Crystal & Space group & Case & Theory & Largest displacement magnitude among host-lattice atoms [Å] \\
\hline
HfZrCN & P4/mmm & neutral H interstitial, periodic cell with 32 atoms & PBE & 0.105 \\